r²SCAN predicts that AgPbPuO5 (space group C2/c) has a magnetic moment of 0.0 μB/atom.
r²SCAN gives Na3VO4·3H2O (space group R3) a V quadrupolar coupling constant CQ (absolute value) of 3.73 MHz and a highest ν_NQR(V) of 0.800 MHz.